First-principles data

* WMo3S8 (space group Imm2), +2% biaxial strain in the (010) plane: GFN1-xTB (tight binding) harmonic mean of the directional hole effective masses 1.173 m₀
* barium calcium zirconium oxide BaCaZr2O6 (space group No. 38): r²SCAN (remark: doubtful) harmonic mean of the directional hole effective masses 1.804 m₀
* TeMoO6 (space group No. 99): GGA-PBE (remark: doubtful: the gap is so narrow that the bands may be inverted) harmonic mean of the directional hole effective masses 1.536 m₀
* La2Na2Si3O10 (space group No. 139): GGA-PBEsol harmonic mean of the directional hole effective masses 1.287 m₀, Voigt–Reuss–Hill shear modulus 89.95 GPa, Young's modulus E in the Hill approximation 226.4 GPa, single-crystal elastic constant C11 294.5 GPa, single-crystal elastic constant C12 140.0 GPa
* 3C-SiC (space group F-43m), +1.5% biaxial strain in the (001) plane: PBEsol+D3 harmonic mean of the directional hole effective masses 0.517 m₀, elastic strain energy 6.189 meV/atom, mean in-plane stress σ∥ (positive = tensile) 6.199 GPa [expt.: unstrained SiC (3C, F-43m): hole mass 0.45 m_e]
* K2Zn6O7 (space group P42/mnm), +1.5% biaxial strain in the (100) plane: GGA-PBEsol (remark: doubtful) harmonic mean of the directional hole effective masses 1.099 m₀
* In2TeSe (space group R3m): r2SCAN+rVV10 harmonic mean of the directional hole effective masses 0.102 m₀
* VNa3As2Cl2 (space group No. 42), at 2 GPa: AM05 harmonic mean of the directional hole effective masses 0.371 m₀
* ordered MnS0.5Te0.5 (space group No. 6): GGA-PBEsol (remark: doubtful: the gap is so narrow that the bands may be inverted) harmonic mean of the directional hole effective masses 0.695 m₀
* ordered Mg0.875Zn0.125O (space group No. 10), +1.2% shear strain between [100] and [010]: r²SCAN harmonic mean of the directional hole effective masses 2.368 m₀, elastic strain energy 0.559 meV/atom, tangential stress 1.604 GPa
* orthorhombic tridymite (silicon dioxide) (space group No. 20), +3% biaxial strain in the (100) plane, other dimensions held: GGA-PBE (remark: doubtful) harmonic mean of the directional hole effective masses 1.984 m₀
* iron trigallide (space group No. 136), +1% biaxial strain in the (001) plane: r²SCAN harmonic mean of the directional hole effective masses 1.302 m₀, elastic strain energy 2.000 meV/atom, mean in-plane stress σ∥ (positive = tensile) 2.016 GPa